{"compound": "KMnO2", "space_group": "P21/m", "method": "r2SCAN+rVV10", "calculated least direct gap [eV]": 2.48}
{"compound": "tetragonal BaO", "space_group": "P4/nmm", "method": "hybrid DFT (HSE06)", "calculated least direct gap [eV]": 3.29, "lab value": "BaO (NaCl type, Fm-3m): smallest direct gap = 3.98 eV (single crystal, 2 K, direct gap at X point)"}
{"compound": "Cs2CoO3", "space_group": "Cmcm", "method": "DFT (r2SCAN)", "calculated least direct gap [eV]": 1.28}
{"compound": "HgF2", "space_group": "P4/nmm", "method": "hybrid DFT (HSE06)", "calculated least direct gap [eV]": 3.21}
{"compound": "LuAuO2", "space_group": "P63/mmc", "method": "r2SCANh", "calculated least direct gap [eV]": 3.56, "density [g/cm³]": 10.75, "energy above competing phases [meV/atom]": 47}
{"compound": "monoclinic VCrNaO6", "space_group": "C2", "method": "hybrid DFT (HSE06)", "calculated least direct gap [eV]": 3.53}
{"compound": "Cs2CaMgBi2", "space_group": "Pccm", "method": "r2SCAN+rVV10", "calculated least direct gap [eV]": 1.42}
{"compound": "monoclinic YLuCl6", "space_group": "C2", "method": "hybrid DFT (HSE06)", "calculated least direct gap [eV]": 6.11}
{"compound": "orthorhombic TaHf2LuO8", "space_group": "Fmm2", "method": "hybrid DFT (HSE06)", "calculated least direct gap [eV]": 5.92}
{"compound": "PbFCl-type ZrOS", "method": "hybrid DFT (HSE06)", "calculated least direct gap [eV]": 1.60, "density [g/cm³]": 5.68, "lab value": "ZrOS (phase not stated): density = 4.87 g/cm³"}
{"compound": "rhombohedral LuRbTeS", "space_group": "R3m", "method": "hybrid DFT (HSE06)", "calculated least direct gap [eV]": 2.71}
{"compound": "tetragonal Ga2La2SrO7", "space_group": "I4/mmm", "method": "r2SCANh", "calculated least direct gap [eV]": 4.74, "density [g/cm³]": 6.73, "energy above competing phases [meV/atom]": 10}